Calculated properties

Crystal, Case, Functional, Remark, ¹⁷O quadrupolar coupling constant C_Q [MHz]
a-InGaZnO₄ at a low density of 4.75 g/cm³, "O atom (bonded to 2 In, 1 Ga and 1 Zn at 1.87 to 2.46 Å), defect-free, quenched sample 3", LAK on r²SCAN geometries, such values missed their lab check; a learned potential made the glass, 3.76